Calculated properties

IrGaSi [#216]
functional: DFT-PBEsol
magnetic moment: 0.00 μB/atom

LiMo<sub>3</sub>Se<sub>3</sub> [#176]
functional: DFT (r2SCAN)
magnetic moment: 0.00 μB/atom